First-principles data

| crystal | system | method | remark | result |
|---|---|---|---|---|
| reaction H2* → 2 H* on Cl-precovered (8.0 nm⁻²), Si-terminated tetragonal WSi2(112) | supercell area of 1.24 nm² | optB88-vdW//rev-vdW-DF2 | not checked against measurements; the surface itself rearranges; the layer rearranges into a lower form than its reference; the layer has a lower arrangement that the search missed; may include a further rebuilding of the surface; the products may have a lower form, or attract | ΔE_r (each adsorbed species calculated separately) 0.31 eV |
| glassy GeS2 | reaction Ge-S + H2 → Ge-H + H-S of one molecule with one Ge-S bond, for one 2.14 Å Ge–S bond selected for low product energy, attacked Ge coordinated by 3 S, leaving S by 2 Ge, Ge–S–Ge angle 104° | r2SCAN+rVV10 | this method missed its lab check on reaction energies; a learned potential made the glass; the attacked bond doesn't fully break | energy of the product minus that of the free molecule plus the empty glass -0.63 eV |